Simulation summary

r2SCAN meta-GGA gives MgIn2GeN4 (I-42m) (-0.5% biaxial strain in the (100) plane) a lowest q = 0 optical phonon frequency ν<sub>opt</sub> (minus sign if imaginary) of 143.1 cm^-1. r2SCAN meta-GGA predicts that ordered ZnS0.25Se0.25Te0.5 (Cm) (+3% uniaxial strain along [010]) has a lowest q = 0 optical phonon frequency ν<sub>opt</sub> (minus sign if imaginary) of 50.96 cm^-1.